Calculated properties

Ga4O7Sr in No. 15 / r2SCAN meta-GGA / Ga–O nearest-neighbor distance 1.80 Å / Sr–O nearest-neighbor distance 2.49 Å
NiS6Ta2 in No. 12 / r²SCAN+rVV10 / Ni–S nearest-neighbor distance 2.18 Å / Ta–S nearest-neighbor distance 2.47 Å